DFT results

| formula | symmetry | system | theory | remark | result |
|---|---|---|---|---|---|
| Al(Me-amd)(CH3)2 adsorbed on Rh(111) | - | Me-amd: N,N'-dimethylacetamidinate | rev-vdW-DF2 | this method missed its lab check on binding energies; some starts fell apart, so it may be short-lived | harmonic Gibbs free energy of adsorption at 10 Pa and 200 °C -0.79 eV; harmonic Gibbs free energy of adsorption at 10 Pa and 300 °C -0.44 eV; harmonic Gibbs free energy of adsorption at 10 Pa and 400 °C -0.09 eV |
| a-InGaZnO4 at a low density of 5.53 g/cm³ | - | O atom (neighbours Ga at 1.82 Å (which has 4 O), Ga at 1.89 Å (5 O), Zn at 2.01 Å (5 O)), pristine, quenched model 6 | HSE06 ΔSCF on r²SCAN geometries | not checked against measurements; a learned potential made the glass | O 1s core-level shift (CLS) from the mean O binding energy in the pristine film -0.28 eV |
| near-interface Si dangling bond with two O and one Si back-bonds at SiO2 on Si(110) | - | 1.4 Å into the amorphous SiO2 from interface 1, total charge 0, reaction: Si-H → bare Si + H on a nearby anion | r²SCAN + harmonic transition-state theory | one path at one site in one model; only H's modes are counted; no tunnelling; the same calculation in HSE06 missed its lab check | hydrogen-to-deuterium isotope effect on the forward reaction rate at 125 °C 2.1; hydrogen-to-deuterium isotope effect on the forward reaction rate at 400 °C 1.7; reverse-rate isotope ratio, H over D, at T = 125 °C 4.4; reverse-rate isotope ratio, H over D, at T = 400 °C 2.5 |
| [Zr(H3SiO4)(OH)(H2O)6]2+ cation in aqueous media | - | dodecahedral, singlet, ligand bound by 1 O, protonated at O ×3; ligand, in any protonation state: silicate | ωB97M-V/SMD//B3LYP-D4 with no outer waters | - | Wiberg index of the zirconium–oxygen bond to the ligand 0.79; Zr–OH Wiberg bond index 0.90; lowest Zr–OH2 Wiberg bond index 0.29; largest Zr–water Wiberg bond order 0.34 |
| surface reaction Al(CH3)3_ads → Al(CH3)2_ads + CH3_ads on Mo(110) with a F precoverage of 7.1 × 10¹⁴ atoms/cm² | - | A = 1.12 nm² | harmonic transition-state theory on rev-vdW-DF2 | this method missed its lab check on clean surfaces' barriers; the layer rearranges into a higher form than its reference, and a lower one may exist; no saddle, as the path falls straight to the products; may be too fast, as any rise to the separated fragments isn't counted | lg(k_fwd/s⁻¹) at 200 °C 12.6; lg(k_fwd/s⁻¹) at 300 °C 12.7; lg(k_fwd/s⁻¹) at 400 °C 12.8; log10(sr) at 300 °C, with sr the reactive sticking coefficient without blocking by the layer 0.0 |
| ferroelectric LiTaO3 | R3c | interstitial As | DD-RSH-CAM | - | d_min(As–O), q = +5 1.82 angstrom; d_min(As–O), q = -1 1.94 angstrom; d_min(As–Li), q = -3 2.29 angstrom |
| (101)-oriented alpha-cristobalite SiO2 with 4.9 Q3 Si-OH surface sites per nm² | - | gain peak (mostly the N-C stretch of CH2 bonded to C and N) in the infrared difference spectrum (after less before, reacting groups only, field normal to the surface, 20 cm-1 line width) of the step O-H* + Hf(NEtMe)4 → O-Hf(NEtMe)3* + HNEtMe, simulation cell of 1.6 nm² | r²SCAN+rVV10 | such values missed their lab check in r2SCAN+rVV10; the product may have lower forms | band position (harmonic approximation) 1172 1/cm |
| fluorosilicate glass (SiOF) with 7 atomic percent fluorine (model composition Si36F8O68) | - | reaction Si-F + HF → Si-F + HF of one molecule with one Si-F bond, at one 1.58 Å bond picked as typical, with the attacked Si bonded to F at 1.58, O at 1.60, O at 1.61 and O at 1.61 Å, and the leaving F to 1 Si, with the molecule beside it, before it reacts | r²SCAN+rVV10 | the glass is a bond-switching model | Bader effective charge of the Si being attacked 3.28 e; net Bader charge on the departing F -0.85 e; net atomic charge of the molecule's F from Bader analysis -0.78 e; net atomic charge of the transferred H from Bader analysis 0.76 e |